DFT results

When Si substituting for W at the (211) twin boundary in C11b WSi2 (one antisite atom per 0.85 nm²) is calculated with RPBE (remark: not checked against measurements), the minimum segregation energy over all sites, relative to a substitutional site in bulk WSi2 (negative if bound) is -2.24 eV.
When AlCl3(ads) on clean Cu(100) (molecularly adsorbed at 0.99 per nm²) is calculated with vdW-DF2 (remark: the same calculation in r2SCAN+rVV10 missed its lab check; counts from the monomer, though the vapour can be largely dimers), the energy of adsorption, negative when adsorption is favorable is -0.84 eV.
We ran transition-state theory on optB88-vdW//r2SCAN+rVV10 on bis(ethylcyclopentadienyl)ruthenium adsorbed on a full inhibitor layer of butyl(dimethylamino)dimethylsilane (bound by SiMe2(nBu)(NMe2) + H* → SiC6H15* + C2H7N; 2.1 per nm²) on a-SiO2 (4.1 OH/nm²) (1.45 nm² periodic slab model) (remark: not checked against measurements; one patch of a glass that a learned potential made; the slab has a lower form; with estimated vibrations) and found that its activation energy for molecular desorption from the Arrhenius equation at 250 °C is 0.87 eV, its 150 °C rate constant for desorption as the intact molecule, as log10(k/s⁻¹) is 7.9, its 250 °C rate constant for desorption as the intact molecule, as log10(k/s⁻¹) is 9.9 and its 350 °C rate constant for desorption as the intact molecule, as log10(k/s⁻¹) is 11.2.
When the electron-attachment-induced cleavage of vapor-phase ZnHCl into neutral ZnCl and the atomic hydrogen anion is calculated with ωB97M-V//ωB97X-D3(BJ) (remark: not checked against measurements), the thermochemical onset at 0 K is 2.66 eV.
We ran HSE06 on r2SCAN geometries on an O atom (neighbours Zn at 1.99 Å (which has 4 O), Zn at 2.06 Å (5 O), In at 2.10 Å (5 O), In at 2.19 Å (4 O); 3.26 Å from the defect) at an O vacancy (charge +1; the missing O was bonded to 2 In and 2 Zn; nearest metals In at 2.0 Å, Zn at 2.1 Å, In at 2.5 Å, Zn at 2.6 Å and Zn at 3.4 Å) in amorphous In-Zn oxide (In:Zn = 1:5) (remark: a learned potential made the glass; it may ionize in a larger cell; this form is never the stable one in HSE06) and found that its spin-up minus spin-down s-electron count in the atomic PAW sphere is 0.010 electrons and its atomic p spin population (PAW sphere) is 0.051 electrons.
When In-doped SiGe (F-43m, 3.7×10²⁰ cm⁻³, 1.56% of Ge sites substituted) (chemically ordered alloy, ordered neutral dopants, lattice constants fixed at pristine r2SCAN values, dopant site symmetry -43m) is calculated with DFT (r2SCAN) (remark: not checked against measurements), the average In nearest-neighbor distance is 2.514 angstrom, the off-site displacement of the indium atom is 0.00 angstrom and the mean radius R_1 of the replaced atom's first coordination shell in the dopant-free host is 2.402 angstrom.
When Tc on Mg's site in MgO (Fm-3m) (in its lowest form at each charge) is calculated with DFT (r2SCAN) (remark: not checked against measurements), the relaxation volume ΔV_rel of the +2 charge state, Fermi energy at the valence band edge is 5.7 Å^3 and the defect relaxation volume in charge state +2 at E_F = E_CBM is 25.3 Å^3.
When w-GaN:In with In at 33.3% of cation sites (stress-free, single Ga32In16N48 special quasirandom structure, collective polarization reversal through the hexagonal-BN-like intermediate) is calculated with DFT (PBEsol) (remark: not checked against measurements), the polarization reversal barrier is 405.6 meV per formula unit, the energy difference between the reversed and initial states at fixed dopant positions is 0.1 meV per formula unit and the ferroelectric polarization P_s along c, half of the total reversal 2P_s is 123.9 μC/cm2.
We ran r2SCAN+rVV10 on perovskite SrTiO3 with 1 Bi and 1 Na both substituting for Sr per 4 formula units (most stable configuration found, stress-free, Pm symmetry) (remark: not checked against measurements) and found that its mean bond distance around Ti is 1.927 angstrom, its smallest nearest-neighbor distance around Ti is 1.796 angstrom, its effective coordination number (ECN) of titanium is 5.3, its maximum Ti displacement from the ideal position is 0.23 angstrom and its maximum O displacement from the ideal position is 0.26 angstrom.
We ran harmonic transition-state theory on optB88-vdW//rev-vdW-DF2 on the reaction Rh(CH3C(CH2)CH3)(PF3)2* → Rh(PF3)2* + CH3C(CH2)CH3* on Al/Rh-terminated RhAl(110) (remark: the same calculation in rev-vdW-DF2 missed its lab check on barriers; no saddle was found on the path) and found that its log10 of the reverse rate constant in s⁻¹ at 300 °C, per site at unit coverages is 10.1.
When YAl2Ge2 (P-3m1) (crystal structure from r2SCAN) is calculated with hybrid DFT (HSE06), the ⟨v_F⟩ is 9.24 ×10⁵ m/s.
When the removal of one surface atom as H2O(g) on fluorine-terminated wurtzite ZnO(0001) with 5.6 F/nm² in bridging sites, after HF adsorption at 3.7 molecules/nm² (in-plane supercell area: 1.08 nm2) is calculated with HSE06//r2SCAN+rVV10 (remark: not checked against measurements; a rebuilt layer, which a real surface needn't reach; an upper bound; the polar slab has an unscreened field), the removal energy at the easiest site found, with any ligands taken from the surface is 1.90 eV.
When interstitial H in VSi2 (P6222) (most stable site, H next to 2 V and 2 Si) is calculated with DFT (r2SCAN), the closest H-V contact is 1.76 angstrom, the closest H-Si contact is 1.79 angstrom and the H offset from the nearest ideal Si position is 1.64 angstrom.
When gas-phase elimination of an atomic chlorine anion from GaCl2(OH)⁻ to leave GaCl(OH) is calculated with ωB97M-V//ωB97X-D3(BJ) (remark: not checked against measurements), the dissociation energy at 0 K is 2.11 eV.
We ran ωB97M-V//ωB97X-D3(BJ) on gaseous TaCl5(AsH3) (name: (arsine)pentachlorotantalum) (remark: not checked against measurements; DFT may falsely share the charge between the ion's pieces) and found that its adiabatic IP (cation fragments into a weakly bound complex) is 9.27 eV.
We ran r2SCAN+rVV10 on the reaction MoO2Cl2 → MoO2Cl* + Cl* at a full inhibitor layer of dichlorodimethylsilane (bound by SiMe2Cl2 → SiC2H6* + 2 Cl*; 2.0 per nm²) on clean W(110) surface (1.48 nm² periodic slab model) (remark: not checked against measurements; the inhibitors move aside, over an unknown barrier) and found that its transition-state energy relative to the separated reactants is -3.08 eV, its energy barrier with respect to the adsorbed state is 0.04 eV and its energy of the adsorbed products relative to the separated reactants is -3.83 eV.
We ran DD-PBE0 on r2SCAN+rVV10 geometries on rutile TiO2 with 1 Ge for Ti in 8 formula units ((110) film clamped to the lattice of SnO2, space group P1) (remark: not checked against measurements; for one orientation of the dopants) and found that its computed E_gap is 3.26 eV.
When gaseous SnCl3(NHMe)⁺ (doublet, cation of: trichloro(methylamido)tin) is calculated with ωB97X-D3(BJ) (remark: the ion is at best metastable), the Hirshfeld partial charge on tin is 0.69 e, the Hirshfeld charge per Cl atom is -0.05 e, the Hirshfeld charge on the methylamido ligand is 0.47 e, the Hirshfeld spin density on Sn is 0.03, the spin population (Hirshfeld) of each chlorine atom is 0.00 and the Hirshfeld spin population on the methylamido ligand is 0.96.
We ran HSE06-D3(BJ)//r2SCAN+rVV10 on the reaction SnCl4* → Sn vacancy + SnCl4(g) at a top Sn atom (originally bonded to 6 F) on (001)-oriented SnF4 surface (in-plane supercell area: 1.65 nm2) (remark: not checked against measurements; a state may be metastable) and found that its energy required for desorption of the etch product is 1.87 eV.
When gaseous InCl2(iPr-amd) (iPr-amd: N,N'-diisopropylacetamidinato) is calculated with PBE0-D3(BJ), the dipole moment is 6.58 D, the HOMO energy level is -6.68 eV, the computed HOMO/LUMO gap, ΔE_H-L is 5.65 eV, the ZPVE is 647.4 kJ/mol, the standard-state entropy at 298 K is 581 J/(mol K) and the harmonic wavenumber of the most intense infrared absorption is 1571 cm⁻¹.
When gaseous Et2S (name: diethyl sulfide) is calculated with r2SCAN-D4//ωB97X-D3(BJ) (remark: this method's mean absolute error is over its lab check's limit), the vertical ionisation energy (VIE) is 8.24 eV.
We ran harmonic transition-state theory on r2SCAN+rVV10//rev-vdW-DF2 on the reaction Mo((CH3)3CN)2(CH3)Cl* + H* → Mo((CH3)3CN)2Cl* + CH4* on Mo(110) (remark: the same calculation in rev-vdW-DF2 missed its lab check on barriers; a ligand is bound by another atom than usual; further bonds break past the saddle) and found that its log10 k_fwd (s⁻¹ per site, unit coverages) at 200 °C is -0.8, its log10 k_fwd (s⁻¹ per site, unit coverages) at 300 °C is 1.6 and its log10 k_fwd (s⁻¹ per site, unit coverages) at 400 °C is 3.3.
When B solute at the Ir Σ5(310)[001] STGB (fcc) (interstitial, 1.07 solute atoms/nm²) is calculated with PBEsol + spin-orbit coupling + Landauer transport (remark: the same calculation in r2SCAN missed its lab check on pure metals' clean boundaries; may not be converged), the solute-induced increase in specific grain boundary resistance is -0.006 fΩ m², the area-normalized resistance is 0.819 fΩ m², the ⟨R⟩, average electron reflection probability is 61.5 % and the area-normalized Landauer conductance is 0.7510 ×10¹⁵ S/m².
When a parallel bilayer of GaS on H-MoTe2 in AbA BccB stacking (stacking listed bottom to top, anions in uppercase, layers strained to a common in-plane lattice constant) is calculated with optB86b-vdW (remark: not checked against measurements), the valence-band maximum (VBM) vs. vacuum above the slab is -5.119 eV and the CBM vs. vacuum (top surface) is -4.040 eV.
When an O atom (bonded to 4 In; 3.95 Å from the defect) at interstitial H (charge +1; as a hydroxyl; nearest metals Zn at 2.3 Å, In at 2.6 Å, In at 2.7 Å, In at 2.8 Å and In at 2.8 Å) in amorphous indium zinc oxide with an atomic In:Zn ratio of 2:1 is calculated with LAK on r2SCAN geometries (remark: such values missed their lab check; a learned potential made the glass), the NQCC C_Q for ¹⁷O is 2.63 MHz.
We ran HSE06 on r2SCAN geometries on an O atom (bonded to 2 In and 1 Ga at 1.85 to 2.35 Å) in amorphous InGaZnO4 with a low mass density of 5.53 g cm⁻³ (sample 5, generated by quenching, no defect introduced) (remark: such values missed their lab check; a learned potential made the glass) and found that its NQCC C_Q for ¹⁷O is 6.29 MHz.
We ran r2SCAN on r2SCAN+rVV10 geometries on one Ne atom in porous OSG (SiCOH) with CH3/Si = 2/3 (Si27C18O45H54 cell) (in the limiting constriction of one cell, whose centre lies 2.89 Å from the nearest atom of the undistorted network, shortest contact 2.94 Å for Ne···O) (remark: not checked against measurements; the glass is a bond-switching model; a lower path may be missing) and found that its activation energy for permeation, from the gas phase to the top of the easiest path through the glass is -0.03 eV and its migration energy E_m (deepest site to the peak of the lowest-barrier path across the glass) is 0.02 eV.
We ran ωB97X-D3(BJ) on the transition structure for formation of TiHCl3 and SiCl(CH3)3 via gas-phase ligand exchange of TiCl4 with SiH(CH3)3 (via the spin-singlet route) and found that its imaginary frequency magnitude is 173 cm⁻¹, its Ti···Si separation in the additional bonding contact between the reactants is 3.18 angstrom, its Ti–Si Mayer BO (additional inter-reactant bond) is 0.18 and its q_Hirshfeld (first reactant fragment) is -0.09 e.
When the reaction Si-N + HF → Si-F + H-N of one molecule with one Si-N bond in amorphous SiBCN with 8% H (modelled as Si28B24N54C8H10) (at one 1.78 Å bond picked as typical, with the attacked Si bonded to 4 N, and the leaving N to 3 Si at angles of 111° and 122° to the bond) is calculated with rev-vdW-DF2 on r2SCAN+rVV10 geometries (remark: barely checked against measurements; the glass is a bond-switching model; this glass's gap and easiest reactions may be those of defects; probably about 0.2 eV too low, to judge by coupled cluster on molecules), the TS energy (relative to the isolated molecule and bare glass) is 0.96 eV and the E_TS − E(lowest state of the molecule beside the bond) is 1.34 eV.
When aqueous Ge-Si scission with HF2⁻ as the etching species (Ge(SiH3)(OH)2-SiH3 cluster for SiGe) (microsolvated by 4 additional H2O, c(etchant) = 1 mol/L, direct path without an adduct) is calculated with r2SCAN-D4/SMD//B3LYP-D4 (remark: this method missed its lab check; ωB97M-V's barriers for Ge and SiGe are far above those from measured etch rates), the Δ‡G at 25 °C (greatest increase from the reactants or any preceding local minimum) is 126.1 kJ/mol and the common logarithm of the transition-state theory (TST) rate per bond per second in 1 molar etchant at 25 °C is -9.3.
When subsurface interstitial S under the Rh(111) surface (1.8 S atoms/nm², most stable site 2.15 to 4.3 Å deep) is calculated with r2SCAN+rVV10 on rescaled rev-vdW-DF2 geometries (remark: the same calculation in rev-vdW-DF2 missed its lab check on pure metals; the slab may have a lower magnetic state), the absorption energy E_abs (S from gaseous H2S minus H2, negative values exothermic) is 2.07 eV and the ΔE vs. S(ads) is 4.58 eV.
We ran r2SCAN+rVV10 on an isolated slab with 2 metal-atom layers built from bulk ferroelectric Pca21 Hf0.5Zr0.5O2 in the (111) orientation (polar axis: c, cation order: alternating Hf/Zr planes, in-plane lattice: relaxed, areas: as cut, adsorbates: none, face labels: by as-cut polarization) (remark: not checked against measurements; the film left that phase as it relaxed, and what it became depends on the search) and found that its average M–O_3c bond length on the negative polar face is 2.12 angstrom, its average Bader charge of O bonded to 3 cations at the negative polar face is -1.32 e, its average M–O_4c bond length on the negative polar face is 2.15 angstrom and its average Bader charge of O bonded to 4 cations at the negative polar face is -1.34 e.